- GeTeSe (C2/m, #12): HSE calculated band gap including spin-orbit coupling 0.00 eV
- BiRh2Te3 (P-3m1): HSE calculated band gap including spin-orbit coupling 0.00 eV
- HfTi2Si (Cmcm): r²SCAN calculated band gap including spin-orbit coupling 0.00 eV
- Zn2Ga6Sn (P4/mmm, #123): r²SCAN calculated band gap including spin-orbit coupling 0.00 eV
- W3Mo13 (Amm2, #38): r²SCAN calculated band gap including spin-orbit coupling 0.00 eV
- La4SnTe2S (Imma, #74): r²SCAN+rVV10 calculated band gap including spin-orbit coupling 0.00 eV
- Ca6AuIn5 (Cmmm, #65): r²SCAN calculated band gap including spin-orbit coupling 0.00 eV
- Pa2Co6C (Fm-3m): HSE calculated band gap including spin-orbit coupling 0.00 eV
- Tl3PaU2Te6 (C2/m): r²SCAN+rVV10 calculated band gap including spin-orbit coupling 0.00 eV
- TiPd6Au2 (Fmmm, #69): r²SCAN calculated band gap including spin-orbit coupling 0.00 eV
- protactinium dicarbide (I4/mmm, #139): r²SCAN calculated band gap including spin-orbit coupling 0.00 eV
- LaSbTe (P4/nmm, #129): HSE calculated band gap including spin-orbit coupling 0.00 eV